Relaxed structures from a DFT study of As on Al's site at the As core of the 90° Shockley partial in AlAs (F-43m)

They can include metastable forms and reference structures, such as a clean host or a free molecule. Learned potentials proposed many of the starting structures, and made any amorphous part.

The defect in the dipole's cell (Al287As289, charge +1, net moment 1 μB), relaxed in r2SCAN:
576
Lattice="19.6482 -19.728 0.0167 22.0094 19.728 -0.0284 0 0 16.0645" pbc="T T T"
As 20.444 -16.856 0.037
Al 22.742 -16.025 0.034
As 15.682 -13.562 0.032
As 22.633 -13.566 0.019
Al 18.009 -12.737 0.028
As 10.995 -10.292 0.041
As 17.978 -10.274 0.018
Al 20.301 -9.454 0.01
Al 13.326 -9.445 0.016
As 20.337 -6.99 0.004
Al 29.504 -6.256 0
Al 15.716 -6.161 0.005
Al 8.622 -6.129 0.027
As 36.233 -3.754 0.001
As 8.539 -3.662 0.03
Al 3.821 -2.866 0.03
As 38.166 -0.428 0.04
Al 1.111 0.416 0.046
As 35.476 2.818 0.023
As 7.642 2.886 -0.003
Al 37.791 3.705 0.014
As 30.657 6.101 0.036
As 16.741 6.194 -0.005
As 23.636 6.174 -0.01
Al 33 6.94 0.03
Al 19.043 7.006 -0.01
Al 25.968 6.987 -0.002
As 19.06 9.46 -0.003
As 26.004 9.453 0.001
Al 14.457 10.224 0.011
Al 21.363 10.287 -0.006
Al 28.332 10.277 0.017
As 14.421 12.666 0.047
As 21.321 12.749 -0.003
As 28.309 12.746 0.005
Al 16.698 13.522 -0.007
Al 23.631 13.568 -0.002
As 23.517 16.028 -0.004
Al 18.849 16.844 0.003
Al 31.824 -3.082 0.143
As 3.453 -0.419 0.099
Al 8.005 0.428 0.068
Al 30.641 3.617 0.075
Al 14.074 0.634 0.157
As 32.227 -0.693 0.482
Al 11.527 0.639 1.547
As 34.361 -0.492 1.803
As 12.253 -3.604 1.879
As 28.79 -0.484 1.93
Al 24.372 0.425 1.917
As 10.966 2.978 1.941
As 16.989 -16.84 2.039
Al 19.306 -16.014 2.044
As 19.18 -13.558 2.033
As 26.068 -13.524 1.997
Al 14.482 -12.78 2.042
Al 21.491 -12.737 2.027
As 14.477 -10.295 2.031
As 21.45 -10.279 2.017
As 28.334 -10.279 1.991
Al 16.813 -9.457 2.028
Al 23.756 -9.452 2.011
Al 30.649 -9.527 1.999
Al 9.83 -9.418 2.045
As 30.631 -7.099 1.995
As 16.855 -6.985 2.026
As 23.779 -6.996 2.003
As 9.84 -6.922 2.035
Al 19.193 -6.166 2.013
Al 26.087 -6.192 1.995
Al 12.19 -6.092 1.967
As 5.042 -3.67 2.043
As 19.327 -3.701 2.012
As 26.175 -3.731 1.985
Al 14.681 -2.851 1.983
Al 21.668 -2.862 1.992
Al 28.478 -2.943 1.988
Al 35.038 -2.883 1.96
As 22.015 -0.411 1.973
Al 17.502 0.423 2.002
Al 39.336 0.443 2.005
As 4.238 2.868 2.02
As 17.753 2.875 1.997
As 24.693 2.875 1.977
Al 34.203 3.507 2.033
Al 20.066 3.712 1.993
Al 27.063 3.674 1.984
Al 6.495 3.761 1.982
Al 13.242 3.818 2.001
As 34.165 6.028 2.038
As 27.142 6.144 2
As 13.297 6.244 2.002
As 20.173 6.171 1.998
Al 8.713 7.014 1.96
Al 15.608 6.999 2.007
Al 22.486 7.004 1.998
Al 29.489 6.952 2.043
As 15.612 9.441 2.017
As 29.516 9.439 2.025
As 22.521 9.466 2.002
Al 17.905 10.271 2.004
Al 24.841 10.291 2.007
As 17.861 12.728 1.999
As 24.814 12.756 2.008
Al 20.154 13.559 2.005
Al 27.137 13.591 2.015
As 20.035 16.022 2
Al 22.328 16.849 2.002
As 22.002 19.305 2.022
Al 32.917 -6.303 2.089
Al 7.368 -2.795 2.071
As 15.182 -0.423 2.052
Al 4.669 0.426 2.071
As 31.769 2.736 2.12
As 32.846 -3.876 2.19
As 7.064 -0.341 2.186
Al 31.064 0.354 2.344
As 11.817 -0.42 3.756
Al 11.186 -2.805 3.947
Al 27.685 0.411 3.889
As 35.947 0.363 3.879
Al 22.755 -16.022 4.048
As 15.692 -13.571 4.05
As 22.637 -13.567 4.034
Al 18.02 -12.739 4.042
Al 24.932 -12.74 4.023
As 10.994 -10.292 4.046
As 17.983 -10.278 4.032
As 24.886 -10.289 4.016
Al 20.305 -9.456 4.025
Al 27.188 -9.493 4.003
Al 13.318 -9.417 4.028
As 27.182 -7.055 4.003
As 20.34 -6.995 4.017
As 13.338 -6.925 4.007
Al 29.496 -6.339 4.002
Al 22.656 -6.163 4.01
Al 15.695 -6.13 4.028
Al 8.684 -6.026 4.047
As 29.482 -3.921 3.979
As 15.796 -3.657 4.032
As 22.778 -3.704 4.001
As 36.262 -3.688 3.955
Al 3.802 -2.873 4.042
Al 18.181 -2.858 4.013
Al 25.095 -2.88 3.991
As 3.471 -0.419 4.035
As 18.536 -0.409 4.049
As 25.384 -0.424 3.967
Al 1.151 0.429 4.03
Al 20.893 0.426 3.999
As 28.212 2.834 4.016
As 14.331 2.879 3.979
As 21.2 2.879 3.996
As 7.566 3.015 4.017
Al 16.632 3.702 4.007
Al 23.535 3.712 3.987
Al 37.87 3.702 4.036
Al 9.855 3.805 3.994
As 9.862 6.243 3.964
As 16.725 6.158 4.012
As 23.647 6.176 3.999
Al 32.995 6.941 4.027
Al 12.16 7.03 4.009
Al 19.028 6.987 4.006
Al 25.978 6.999 4.004
As 19.053 9.445 4.006
As 12.156 9.465 4.006
As 26.022 9.472 4.011
Al 14.47 10.23 4.03
Al 21.357 10.277 4.01
Al 28.354 10.312 4.024
As 21.317 12.737 4.01
As 28.36 12.8 4.018
Al 16.714 13.561 3.995
Al 23.625 13.56 4.014
As 23.506 16.019 4.011
Al 18.897 16.848 4.018
As 20.453 -16.849 4.054
As 8.71 -3.505 4.054
As 38.371 -0.385 4.111
Al 14.095 0.419 4.074
As 35.526 2.855 4.078
Al 30.627 3.607 4.109
As 30.652 6.092 4.071
As 14.451 12.67 4.057
Al 31.7 -3.049 4.202
Al 8.046 0.617 4.293
As 31.214 -0.625 4.706
Al 10.356 0.614 5.42
As 28.907 -0.616 5.744
As 34.909 -0.433 5.944
As 26.068 -13.52 6.046
Al 21.496 -12.735 6.045
As 14.496 -10.257 6.034
As 21.45 -10.278 6.035
As 28.344 -10.267 6.013
Al 23.756 -9.453 6.023
Al 30.654 -9.49 6.032
Al 16.829 -9.441 6.037
As 30.651 -7.051 6.031
As 16.866 -6.978 6.024
As 23.775 -6.999 6.019
Al 19.201 -6.161 6.022
Al 26.085 -6.209 6.012
Al 12.188 -6.077 6.034
As 26.159 -3.756 6.004
As 5.011 -3.705 6.043
As 19.331 -3.701 6.011
As 12.249 -3.585 6.037
Al 28.47 -3.032 5.975
Al 21.668 -2.863 6.008
Al 35.164 -2.941 5.988
Al 7.322 -2.816 6.05
As 22.008 -0.413 6.003
Al 24.328 0.444 5.982
As 4.222 2.875 6.05
As 10.989 2.941 5.955
As 17.749 2.869 6.013
As 24.674 2.891 6.002
Al 13.271 3.745 5.996
Al 20.064 3.704 6.005
Al 27.031 3.707 5.998
As 13.296 6.192 5.998
As 20.173 6.166 6.011
As 27.131 6.169 6.019
As 34.21 6.154 6.038
Al 8.718 7.017 5.986
Al 15.599 6.988 6.021
Al 22.487 6.995 6.009
As 15.612 9.434 6.034
As 22.518 9.456 6.016
As 29.511 9.454 6.037
Al 17.906 10.267 6.008
Al 24.837 10.276 6.02
As 17.868 12.725 5.996
As 24.802 12.739 6.02
Al 20.164 13.554 6.021
Al 27.122 13.566 6.021
As 20.053 16.017 6.022
Al 22.349 16.851 6.029
As 22.114 19.317 6.05
As 17.004 -16.829 6.095
Al 19.32 -16.006 6.072
As 19.184 -13.552 6.055
Al 14.526 -12.725 6.055
Al 9.83 -9.417 6.051
As 9.842 -6.922 6.05
Al 32.952 -6.275 6.079
As 32.929 -3.827 6.14
Al 14.66 -2.802 6.063
As 6.76 -0.414 6.122
Al 4.488 0.415 6.09
Al 17.38 0.423 6.067
Al 39.461 0.471 6.111
As 31.951 2.842 6.144
Al 34.286 3.691 6.107
Al 6.49 3.76 6.051
Al 29.477 6.974 6.055
As 14.999 -0.354 6.193
Al 32.618 0.474 6.38
As 10.219 -0.414 7.699
Al 10.836 -2.796 7.95
As 25.542 -0.413 7.923
Al 27.927 0.421 7.865
Al 36.025 0.433 7.949
Al 24.929 -12.695 8.041
As 24.902 -10.246 8.033
Al 13.326 -9.435 8.046
Al 20.307 -9.446 8.043
Al 27.211 -9.45 8.02
As 13.368 -6.962 8.019
As 20.34 -6.983 8.035
As 27.231 -6.996 8.021
Al 15.716 -6.153 8.035
Al 22.659 -6.156 8.027
Al 29.542 -6.213 8.033
As 36.287 -3.776 8.002
As 15.848 -3.695 8.025
As 22.786 -3.692 8.017
As 29.612 -3.747 8.016
Al 18.207 -2.869 8.026
Al 25.109 -2.86 8.001
As 18.582 -0.427 8.015
Al 20.896 0.431 8.002
As 7.632 2.877 8.027
As 21.197 2.883 8.016
As 28.241 2.86 7.982
As 14.413 3.018 8.016
Al 23.526 3.72 8.011
Al 9.882 3.774 7.965
Al 16.695 3.769 8.023
As 9.858 6.216 7.984
As 16.759 6.209 8.026
As 23.636 6.178 8.023
Al 12.163 6.993 8.006
Al 19.053 7.02 8.02
Al 25.967 6.99 8.031
Al 32.992 6.965 8.049
As 12.159 9.43 8.009
As 19.064 9.473 8.021
As 26 9.453 8.034
Al 14.46 10.23 8.042
Al 21.37 10.288 8.026
Al 28.329 10.273 8.047
As 21.327 12.746 8.031
As 28.3 12.74 8.037
Al 16.724 13.499 8.012
Al 23.637 13.564 8.034
As 23.523 16.022 8.038
Al 18.902 16.83 8.035
As 20.456 -16.851 8.085
Al 22.75 -16.017 8.074
As 22.643 -13.557 8.055
As 15.693 -13.542 8.072
Al 18.022 -12.725 8.064
As 10.992 -10.274 8.064
As 17.984 -10.264 8.05
Al 8.611 -6.135 8.061
As 8.52 -3.678 8.065
Al 3.826 -2.871 8.069
As 38.312 -0.428 8.057
Al 1.168 0.425 8.12
Al 7.932 0.402 8.093
As 35.503 2.85 8.085
Al 30.635 3.632 8.11
Al 37.827 3.732 8.069
As 30.654 6.113 8.062
As 14.434 12.677 8.077
Al 31.93 -3.015 8.208
As 3.487 -0.42 8.15
Al 13.977 0.623 8.282
As 32.507 -0.603 8.681
Al 11.654 0.611 9.392
As 34.781 -0.611 9.783
As 12.26 -3.585 9.898
As 28.828 -0.474 9.919
Al 24.371 0.432 9.946
As 26.07 -13.526 10.032
As 21.454 -10.274 10.049
As 28.338 -10.273 10.023
Al 30.653 -9.522 10.028
Al 23.76 -9.445 10.043
As 30.643 -7.09 10.026
As 23.787 -6.988 10.033
Al 19.193 -6.161 10.044
Al 26.096 -6.183 10.024
Al 12.192 -6.071 9.994
As 19.327 -3.697 10.041
As 26.191 -3.72 10.008
Al 35.15 -3.043 10.03
Al 21.666 -2.857 10.021
Al 28.499 -2.935 10.011
Al 14.7 -2.822 10.015
As 22.02 -0.406 10.003
Al 17.549 0.416 10.049
As 10.974 2.934 9.959
As 17.773 2.875 10.029
As 24.693 2.882 10.009
Al 20.074 3.718 10.028
Al 27.061 3.68 10.018
Al 6.495 3.755 10.011
Al 13.237 3.804 9.995
As 27.143 6.15 10.033
As 13.3 6.237 10.029
As 20.178 6.177 10.03
Al 8.715 7.017 9.988
Al 15.608 6.997 10.033
Al 22.49 7.006 10.034
As 15.615 9.438 10.045
As 22.522 9.467 10.039
Al 17.909 10.266 10.035
Al 24.841 10.289 10.043
As 17.866 12.721 10.036
As 24.812 12.753 10.047
Al 20.16 13.551 10.041
As 20.045 16.01 10.046
Al 22.334 16.85 10.045
As 16.995 -16.839 10.093
Al 19.308 -16.01 10.089
As 19.183 -13.554 10.07
Al 14.482 -12.759 10.078
Al 21.494 -12.733 10.061
As 14.478 -10.279 10.061
Al 9.83 -9.409 10.077
Al 16.815 -9.449 10.06
As 16.856 -6.98 10.055
As 9.844 -6.916 10.065
Al 32.933 -6.308 10.126
As 5.037 -3.677 10.084
Al 7.362 -2.803 10.11
As 15.279 -0.427 10.08
Al 4.668 0.424 10.135
Al 39.351 0.438 10.085
As 4.238 2.867 10.06
Al 34.199 3.59 10.079
As 34.153 6.084 10.051
Al 29.488 6.96 10.076
As 29.516 9.445 10.056
Al 27.135 13.586 10.051
As 22.02 19.307 10.07
As 32.891 -3.87 10.246
As 7.044 -0.352 10.24
As 31.766 2.782 10.159
Al 31.067 0.407 10.404
As 11.805 -0.398 11.703
Al 27.703 0.409 11.897
As 24.883 -10.293 12.048
Al 27.185 -9.497 12.034
As 27.177 -7.059 12.032
As 20.34 -6.994 12.047
As 13.34 -6.918 12.034
Al 29.493 -6.349 12.033
Al 22.655 -6.162 12.038
As 29.48 -3.932 12
As 22.777 -3.701 12.026
Al 18.187 -2.856 12.047
Al 25.094 -2.877 12.012
Al 11.201 -2.772 11.965
As 25.397 -0.421 11.987
As 38.117 -0.422 12.012
Al 14.093 0.401 12.034
Al 20.922 0.428 12.044
Al 35.739 0.418 11.952
As 28.212 2.834 12.044
As 14.33 2.869 11.986
As 21.207 2.882 12.034
As 7.572 3.005 12.044
Al 16.627 3.698 12.023
Al 23.54 3.715 12.024
Al 9.862 3.796 11.977
As 9.859 6.235 11.99
As 16.725 6.155 12.039
As 23.65 6.178 12.036
Al 12.156 7.022 12.027
Al 19.027 6.987 12.037
Al 25.982 6.999 12.041
As 19.051 9.445 12.043
As 12.15 9.454 12.035
As 26.025 9.472 12.047
Al 21.355 10.277 12.047
Al 18.872 16.851 12.041
As 20.454 -16.854 12.095
Al 22.755 -16.026 12.086
As 15.682 -13.567 12.079
As 22.634 -13.57 12.069
Al 18.009 -12.74 12.074
Al 24.93 -12.743 12.054
As 10.993 -10.281 12.079
As 17.981 -10.278 12.063
Al 20.303 -9.456 12.056
Al 13.317 -9.408 12.061
Al 15.698 -6.131 12.061
Al 8.689 -6.024 12.079
As 36.27 -3.763 12.071
As 15.804 -3.662 12.062
As 8.722 -3.505 12.084
Al 3.799 -2.874 12.083
As 3.466 -0.42 12.101
As 18.582 -0.412 12.093
Al 1.132 0.419 12.096
As 35.457 2.86 12.062
Al 37.8 3.701 12.057
As 30.648 6.108 12.105
Al 32.991 6.957 12.066
Al 14.465 10.208 12.059
Al 28.357 10.313 12.059
As 14.446 12.64 12.093
As 21.313 12.737 12.052
As 28.365 12.8 12.052
Al 16.715 13.509 12.053
Al 23.622 13.561 12.051
As 23.501 16.02 12.056
Al 31.694 -3.061 12.243
Al 30.619 3.627 12.156
Al 8.061 0.61 12.323
As 31.171 -0.64 12.698
Al 10.396 0.627 13.395
As 28.886 -0.635 13.765
As 28.335 -10.28 14.044
As 23.765 -7.008 14.048
Al 26.074 -6.22 14.041
As 26.138 -3.767 14.026
As 19.336 -3.704 14.045
Al 28.448 -3.054 13.994
Al 21.674 -2.865 14.04
As 34.781 -0.472 13.972
As 22.028 -0.416 14.047
Al 24.349 0.439 14.016
As 17.737 2.871 14.041
As 24.679 2.887 14.038
As 10.979 2.953 13.965
Al 13.256 3.749 13.979
Al 20.06 3.704 14.038
Al 27.035 3.699 14.035
As 13.294 6.192 14.024
As 20.169 6.165 14.044
Al 8.716 7.007 14.01
Al 15.597 6.982 14.046
Al 22.485 6.994 14.043
As 16.96 -16.855 14.098
Al 19.282 -16.028 14.095
As 19.167 -13.569 14.084
As 26.067 -13.527 14.077
Al 14.513 -12.728 14.085
Al 21.48 -12.747 14.076
As 14.493 -10.258 14.065
As 21.441 -10.288 14.066
Al 23.746 -9.462 14.053
Al 30.644 -9.51 14.061
Al 9.834 -9.422 14.091
Al 16.826 -9.445 14.069
As 30.629 -7.076 14.064
As 16.867 -6.981 14.057
As 9.845 -6.925 14.084
Al 32.932 -6.313 14.108
Al 19.202 -6.164 14.055
Al 12.191 -6.082 14.062
As 5.019 -3.703 14.077
As 12.252 -3.59 14.057
Al 35.096 -2.932 14.058
Al 7.335 -2.823 14.075
Al 14.662 -2.828 14.09
Al 4.517 0.414 14.139
Al 17.401 0.425 14.084
Al 39.254 0.414 14.063
As 4.233 2.871 14.084
Al 34.269 3.687 14.1
Al 6.499 3.756 14.074
As 27.136 6.163 14.055
As 34.199 6.152 14.073
Al 29.48 6.975 14.096
As 15.609 9.425 14.068
As 22.518 9.456 14.051
As 29.513 9.455 14.074
Al 17.904 10.257 14.052
Al 24.838 10.277 14.054
As 17.863 12.711 14.06
As 24.805 12.74 14.055
Al 20.149 13.563 14.056
Al 27.126 13.567 14.054
As 20.024 16.027 14.059
Al 22.318 16.859 14.06
As 21.978 19.316 14.062
As 32.889 -3.883 14.172
As 6.809 -0.414 14.182
As 15.005 -0.372 14.169
As 31.934 2.832 14.166
Al 32.524 0.433 14.392
As 10.368 -0.388 15.736
Al 27.939 0.406 15.915
As 29.526 -3.808 16.044
Al 25.109 -2.869 16.035
Al 10.868 -2.813 15.986
As 25.551 -0.423 15.96
Al 20.894 0.427 16.037
Al 35.807 0.351 16.044
As 28.246 2.848 16.018
As 21.191 2.878 16.048
As 14.354 3.031 16.043
Al 23.526 3.715 16.044
Al 9.883 3.786 15.976
As 9.859 6.22 16.017
Al 12.164 6.991 16.034
As 12.155 9.425 16.042
Al 24.92 -12.706 16.069
As 24.887 -10.261 16.064
Al 27.195 -9.473 16.051
As 13.367 -6.968 16.052
As 27.199 -7.026 16.053
Al 22.656 -6.163 16.06
As 15.848 -3.699 16.061
As 22.785 -3.699 16.051
Al 18.21 -2.877 16.059
As 18.566 -0.429 16.052
Al 16.677 3.751 16.053
